Computed values

Ba4LaO5 (I4), (100) surface, 12.8 Å film / DFT (r2SCAN) / surface energy γ 0.56 J m⁻²
Zn$_{11}$IrLa (P-1) / hybrid DFT (HSE06) / mean density of states in a window of roughly ±0.4 eV centred on E$_F$ 0.281 states/eV per atom
TiMn$_2$AgLiSe$_6$ (P312) / MACE-MPA-0 (machine-learned potential) / formation enthalpy -0.68 eV atom⁻¹
AuZr$_2$C (Cmcm) / AM05 / mean density of states in a window of roughly ±0.2 eV centred on E$_F$ 0.630 states/eV per atom